Simulation summary

## Ru(0001) (clean surface), reaction C8H20NSi* → CH2* + C7H18NSi* at a full inhibitor layer of (tert-butyl)(dimethylamino)dimethylsilane (bound by SiMe2(tBu)(NMe2) → SiC8H20N* + ½ H2; 1.9 per nm²), simulation cell cross-section 1.57 nm²
r²SCAN+rVV10 results
remark: other bonds change too
Si-C distance at the transition state (a bond that the reaction breaks): 2.10 Å
lower bound on the transition state's imaginary frequency: 104 cm-1
zero-point correction to the activation barrier: -0.03 eV

## Pt(111) (clean surface), reaction C5H14NSi* → CH2* + C4H12NSi* at a full inhibitor layer of (dimethylamino)trimethylsilane (bound by SiMe3(NMe2) → SiC5H14N* + ½ H2; 1.8 per nm²), simulation cell cross-section 1.67 nm²
r²SCAN+rVV10 results
Si-C distance at the transition state (a bond that the reaction breaks): 1.97 Å
lower bound on the transition state's imaginary frequency: 167 cm-1
zero-point correction to the activation barrier: -0.05 eV